## ZrMoRu2N2 (P4mm), at 4 GPa
DFT (LDA) results
volume per atom: 12.1 Å3/atom